Computed values

Q: What does HSE06-D3(BJ)//r²SCAN+rVV10 give for the reaction Hf(NEtMe)4 → HfC12H32N4(H)* (in which the surface's O-H bond parts, with what it took from the surface in brackets; Hf(NEtMe)4 = tetrakis(ethylmethylamido)hafnium) on a-HfO2 with an OH site density of 6.7 sites/nm² (1.19 nm² cell) (remark: not checked against measurements; one patch of a glass that a learned potential made)?
A: The reaction energy (from the separated reactants to the adsorbed products) is -3.00 eV.